Formula & Space group & Case & Method & Result & experiment \\
\hline
Li2PbCd13Se16 & I-42m & - & r2SCAN+rVV10 & calculated bandgap energy 0.36 eV & - \\
Mg₂HfZrN₄ & #166 & - & r2SCAN & compression modulus 193 GPa & - \\
GaCr(BO₃)₂ & #148 & - & HSE06 & formation enthalpy -2.34 eV atom⁻¹ & - \\
NaSn₂I₃Br₂ & #63 & (110)-oriented surface & r2SCAN & specific surface energy 0.05 J m-2 & - \\
PdPt₃Sc₄O₁₄ & #166 & - & r2SCAN & crystallographic density Dx 7.62 g cm⁻³; ΔE vs. competing phases -2 meV per atom; atomisation energy per atom 5.63 eV atom⁻¹ & - \\
InAlSe2 & I4/mcm & (100) surface & r2SCAN+rVV10 & work function 5.20 eV & - \\
Sb₂SeBr₄ & #1 & (010)-oriented surface & r2SCAN+rVV10 & specific surface energy 0.23 J m-2 & - \\
ThNiIrGa₂ & #129 & - & r2SCAN & volume 17.8 Å^3/atom & - \\
CsLa₃Pd₂Te₃ & #164 & - & r2SCAN+rVV10 & net magnetization 0.00 Bohr magnetons per atom & - \\
Si & I-43m & - & r2SCAN & calculated bandgap energy 1.50 eV & Si (phase not stated): band gap 1.12 eV (near room temperature) \\
BaRh₂Zn₂ & #139 & - & r2SCAN & compression modulus 88 GPa & - \\
NiRh2 & Immm & (110) surface & RPBE & energy of oxygen adsorption with the revised Perdew–Burke–Ernzerhof (RPBE) functional 0.51 eV; *CO adsorption energy ΔE from RPBE -1.66 eV; O adsorption energy minus CO adsorption energy (RPBE) 2.17 eV & - \\
Li₄V₂O₇ & #19 & - & r2SCAN & compression modulus 46 GPa & - \\
Ti₇TaO₁₆ & #111 & (111)-oriented surface, slab: large & r2SCAN & DFT-r2SCAN adsorption energy of atomic fluorine -2.00 eV & - \\
K₂Sn₂W₃O₁₂ & #199 & (110)-oriented surface & r2SCAN & specific surface energy 0.30 J m-2 & - \\
CsMgAs & P4/nmm & - & optB86b-vdW & net magnetization 0.00 Bohr magnetons per atom & - \\